Compound, Symmetry, Theory, Result
BiLa2S6Tl3, C2/m, r²SCAN shifted to the HSE06 gap + SOC, computed onset above band gap 0.64 eV; onset of direct absorption at 10 per μm 2.29 eV; direct absorption at 589 nm 1.2 per μm; efficiency of an ideal solar cell 0.5 μm thick by direct absorption 13.4 %
Pb2V5O12, P2/c, r²SCAN+U, "electrons per atom (filled shells, Pb 6s) 1.9; band centre from the valence band top (filled shells, Pb 6s) -6.39 eV; electrons per atom (filled shells, Pb 6p) 0.8; band centre from the valence band top (filled shells, Pb 6p) -4.78 eV; electrons per atom (filled shells, V 3d) 3.0; band centre from the valence band top (filled shells, V 3d) -3.57 eV"
In2MgZn, R-3m, r2SCAN, unscreened plasma energy of free electrons 8.05 eV; least unscreened plasma energy over polarisations 6.13 eV; lowest plasmon 11.43 eV; plasmonic quality −ε1/ε2 at 633 nm 1.1; sunlight absorbed by an opaque piece 16 %; daylight through a 10 nm film 11 %
CrIrBe4, F-43m, r2SCAN, mean Bader basin volume (Cr) 10.2 Å³; mean Bader basin volume (Ir) 27.9 Å³; mean Bader basin volume (Be) 2.3 Å³
CuGe3La3, Imm2, r2SCAN, nearest neighbours (Cu–Ge) 2.37 Å; nearest neighbours (Ge–Ge) 2.62 Å; nearest neighbours (La–Cu) 3.10 Å; nearest neighbours (La–Ge) 3.16 Å
CoCrH2O4, P-3m1, r²SCAN+U, electron mass (in the ab plane) 2.4 m_e; electron mass (along c) 16 m_e
Lu(TeO3)F, P21/m, r2SCAN, electron density of states mass 1.8 m_e; effective density of conduction states at 300 K 5.9e+19 per cm³; distance to the next conduction band 1.54 eV; hole mass 2.1 m_e; hole density of states mass 6.3 m_e; effective density of valence states at 300 K 4e+20 per cm³
Mg2Sn9Sr3, Immm, r2SCAN, states at the Fermi level 0.41 per eV per atom
Rh2ZnZr, P4/mmm, r2SCAN, resistivity times mean free path along worst axis 30.8 ×10⁻¹⁶ Ω m²
Y2NbRuSi2, P-4m2, r2SCAN, states at the Fermi level per eV per atom of its element (Y 4d) 0.51; states at the Fermi level per eV per atom of its element (Nb 4d) 0.81; states at the Fermi level per eV per atom of its element (Ru 4d) 0.83; states at the Fermi level per eV per atom of its element (Si 3p) 0.21
B3Mo2, Cmcm, r2SCAN, "electrons per atom (filled shells, Mo 4d) 5.1; band centre from the Fermi level (filled shells, Mo 4d) -4.12 eV; electrons per atom (filled shells, B 2p) 2.4; band centre from the Fermi level (filled shells, B 2p) -6.30 eV"
Gd3Ru4Si12, Cmce, r2SCAN, states at the Fermi level per eV per atom of its element (Gd 5d) 0.26; states at the Fermi level per eV per atom of its element (Gd 4f) 0.027; states at the Fermi level per eV per atom of its element (Ru 4d) 0.28; states at the Fermi level per eV per atom of its element (Si 3p) 0.097